DFT results

formula & symmetry & case & theory & result \\
\hline
B$_{4}$PAs$_{2}$Sb & Cm & - & EV93 & mean electronic relative permittivity 10.01; long-wavelength refractive index (mean over directions) 3.163 \\
Zr$_{3}$Ir$_{2}$RhAl$_{3}$ & P31m & neutral Al antisite on the Zr site, supercell of 27 atoms & r²SCAN & density of states within about 0.4 eV of the Fermi level 0.529 states/eV per atom \\
HfCu$_{2}$Si$_{2}$ (100) & I4/mmm & 3.7 Å thin film & HLE17 & density of states within about 0.2 eV of the Fermi level 0.429 states/eV per atom \\
MgHfCuZn & F-43m & - & PBEsol & volume 16.0 Å³ per atom \\